Calculated properties

Task: estimate the r2SCAN result for AgAu3La4 in No. 25.
Answer: abs. cross section per particle volume (small sphere in water, 400–700 nm) 31 μm²/μm³ and abs. cross section per particle volume (small sphere in water, 700–1350 nm) 5.6 μm²/μm³

Task: estimate the r2SCAN result for Y6SbAs2S3 in C2/m.
Answer: abs. cross section per particle volume (small sphere in water, 400–700 nm) 12 μm²/μm³ and abs. cross section per particle volume (small sphere in water, 700–1350 nm) 23 μm²/μm³

Q: What does r2SCAN give for BLaPt2 in No. 180?
A: The abs. cross section per particle volume (small sphere in water, 400–700 nm) is 15 μm²/μm³ and the abs. cross section per particle volume (small sphere in water, 700–1350 nm) is 4.9 μm²/μm³.

Task: estimate the r2SCAN result for CoFeP2 in No. 31.
Answer: abs. cross section per particle volume (small sphere in water, 400–700 nm) 11 μm²/μm³ and abs. cross section per particle volume (small sphere in water, 700–1350 nm) 3.2 μm²/μm³

Q: What does r2SCAN give for Ba2AlGe in Amm2?
A: The abs. cross section per particle volume (small sphere in water, 400–700 nm) is 15 μm²/μm³ and the abs. cross section per particle volume (small sphere in water, 700–1350 nm) is 4.8 μm²/μm³.

Q: What does r2SCAN give for Mg2Nd in No. 227?
A: The abs. cross section per particle volume (small sphere in water, 400–700 nm) is 21 μm²/μm³ and the abs. cross section per particle volume (small sphere in water, 700–1350 nm) is 5.2 μm²/μm³.

Task: estimate the r2SCAN result for BaIn2La in No. 123.
Answer: abs. cross section per particle volume (small sphere in water, 400–700 nm) 25 μm²/μm³ and abs. cross section per particle volume (small sphere in water, 700–1350 nm) 4.7 μm²/μm³

Task: estimate the r2SCAN result for Mo2W in No. 12.
Answer: abs. cross section per particle volume (small sphere in water, 400–700 nm) 9.1 μm²/μm³ and abs. cross section per particle volume (small sphere in water, 700–1350 nm) 4.9 μm²/μm³

Task: estimate the r2SCAN result for La2Ru2Ga in C2/c.
Answer: abs. cross section per particle volume (small sphere in water, 400–700 nm) 12 μm²/μm³ and abs. cross section per particle volume (small sphere in water, 700–1350 nm) 3.9 μm²/μm³

Q: What does r2SCAN give for Co3Mn4Rh in No. 139?
A: The abs. cross section per particle volume (small sphere in water, 400–700 nm) is 9.6 μm²/μm³ and the abs. cross section per particle volume (small sphere in water, 700–1350 nm) is 8.1 μm²/μm³.

Q: What does r2SCAN give for DyP2Pt8 in No. 12?
A: The abs. cross section per particle volume (small sphere in water, 400–700 nm) is 16 μm²/μm³ and the abs. cross section per particle volume (small sphere in water, 700–1350 nm) is 4.6 μm²/μm³.

Task: estimate the r2SCAN result for In3Pt2Zr3 in No. 189.
Answer: abs. cross section per particle volume (small sphere in water, 400–700 nm) 14 μm²/μm³ and abs. cross section per particle volume (small sphere in water, 700–1350 nm) 3.6 μm²/μm³

Q: What does r2SCAN give for SrAg8Ga4 in I4/mmm?
A: The abs. cross section per particle volume (small sphere in water, 400–700 nm) is 15 μm²/μm³ and the abs. cross section per particle volume (small sphere in water, 700–1350 nm) is 3.4 μm²/μm³.

Q: What does r2SCAN give for NiAl2Si2 in Immm?
A: The abs. cross section per particle volume (small sphere in water, 400–700 nm) is 12 μm²/μm³ and the abs. cross section per particle volume (small sphere in water, 700–1350 nm) is 6.2 μm²/μm³.

Q: What does r2SCAN give for CaNi9Si3 in No. 12?
A: The abs. cross section per particle volume (small sphere in water, 400–700 nm) is 20 μm²/μm³ and the abs. cross section per particle volume (small sphere in water, 700–1350 nm) is 4.4 μm²/μm³.

Q: What does r2SCAN give for Au6Ge2Sr in No. 12?
A: The abs. cross section per particle volume (small sphere in water, 400–700 nm) is 19 μm²/μm³ and the abs. cross section per particle volume (small sphere in water, 700–1350 nm) is 4.7 μm²/μm³.

Q: What does r2SCAN+rVV10 give for PdTe2 in No. 64?
A: The abs. cross section per particle volume (small sphere in water, 400–700 nm) is 16 μm²/μm³ and the abs. cross section per particle volume (small sphere in water, 700–1350 nm) is 4.1 μm²/μm³.

Q: What does r2SCAN give for BaCu9Si4 in I4/mcm?
A: The abs. cross section per particle volume (small sphere in water, 400–700 nm) is 14 μm²/μm³ and the abs. cross section per particle volume (small sphere in water, 700–1350 nm) is 4.5 μm²/μm³.

Q: What does r2SCAN give for Au4InLaMg2 in No. 166?
A: The abs. cross section per particle volume (small sphere in water, 400–700 nm) is 17 μm²/μm³ and the abs. cross section per particle volume (small sphere in water, 700–1350 nm) is 4.9 μm²/μm³.

Task: estimate the r2SCAN result for AlPt2SrZn in No. 119.
Answer: abs. cross section per particle volume (small sphere in water, 400–700 nm) 22 μm²/μm³ and abs. cross section per particle volume (small sphere in water, 700–1350 nm) 6.1 μm²/μm³

Task: estimate the r2SCAN result for CoMoTa in No. 46.
Answer: abs. cross section per particle volume (small sphere in water, 400–700 nm) 9.7 μm²/μm³ and abs. cross section per particle volume (small sphere in water, 700–1350 nm) 3.1 μm²/μm³

Task: estimate the r2SCAN result for Hf5MgN6 in No. 12.
Answer: abs. cross section per particle volume (small sphere in water, 400–700 nm) 54 μm²/μm³ and abs. cross section per particle volume (small sphere in water, 700–1350 nm) 2.8 μm²/μm³

Task: estimate the r2SCAN result for Ge2LaMgNi in No. 129.
Answer: abs. cross section per particle volume (small sphere in water, 400–700 nm) 15 μm²/μm³ and abs. cross section per particle volume (small sphere in water, 700–1350 nm) 6.4 μm²/μm³

Task: estimate the r2SCAN result for Co7Ge6Ti4 in No. 229.
Answer: abs. cross section per particle volume (small sphere in water, 400–700 nm) 11 μm²/μm³ and abs. cross section per particle volume (small sphere in water, 700–1350 nm) 2.8 μm²/μm³

Task: estimate the r2SCAN result for N6NbY3Zr2 in No. 12.
Answer: abs. cross section per particle volume (small sphere in water, 400–700 nm) 42 μm²/μm³ and abs. cross section per particle volume (small sphere in water, 700–1350 nm) 5.0 μm²/μm³

Q: What does r2SCAN give for ZnHf3N2 in P63/mmc?
A: The abs. cross section per particle volume (small sphere in water, 400–700 nm) is 19 μm²/μm³ and the abs. cross section per particle volume (small sphere in water, 700–1350 nm) is 5.5 μm²/μm³.

Q: What does r2SCAN give for GeIr2SiSr in No. 129?
A: The abs. cross section per particle volume (small sphere in water, 400–700 nm) is 21 μm²/μm³ and the abs. cross section per particle volume (small sphere in water, 700–1350 nm) is 5.4 μm²/μm³.

Task: estimate the r2SCAN result for YScZn17 in R3m.
Answer: abs. cross section per particle volume (small sphere in water, 400–700 nm) 8.8 μm²/μm³ and abs. cross section per particle volume (small sphere in water, 700–1350 nm) 4.5 μm²/μm³

Q: What does r2SCAN give for Ga2RhY8 in No. 12?
A: The abs. cross section per particle volume (small sphere in water, 400–700 nm) is 19 μm²/μm³ and the abs. cross section per particle volume (small sphere in water, 700–1350 nm) is 5.4 μm²/μm³.

Q: What does r2SCAN give for Au4In5Sr2 in No. 71?
A: The abs. cross section per particle volume (small sphere in water, 400–700 nm) is 17 μm²/μm³ and the abs. cross section per particle volume (small sphere in water, 700–1350 nm) is 3.4 μm²/μm³.

Q: What does r2SCAN give for BaSrNi4Sn2 in P-6m2?
A: The abs. cross section per particle volume (small sphere in water, 400–700 nm) is 29 μm²/μm³ and the abs. cross section per particle volume (small sphere in water, 700–1350 nm) is 8.4 μm²/μm³.

Task: estimate the r2SCAN result for Ge2MgPt in No. 63.
Answer: abs. cross section per particle volume (small sphere in water, 400–700 nm) 12 μm²/μm³ and abs. cross section per particle volume (small sphere in water, 700–1350 nm) 4.6 μm²/μm³